DFT results

beta-Nb$_{2}$C [P$\bar{3}$1m], niobium-site silicon (Si$_\text{Nb}$), 1/18 substitution; HSE (remark: doubtful: it includes the strain energy of another functional's geometry); substitution energy: 2.90 eV
CaMgAuAl [C2/m]; HSE12s; theoretical band gap: 0.00 eV
monoclinic NbOBrI$_{2}$ [C2/m], neutral niobium-on-iodine antisite defect (Nb$_\text{I}$) (1-fold site), simulation box of 30 atoms; HSE (remark: doubtful); theoretical widest gap near the Fermi level: 0.978 eV
InCu3O2 [Cmce], (010) surface, 11.0 Å film; GGA-PBEsol; theoretical band gap: 0.44 eV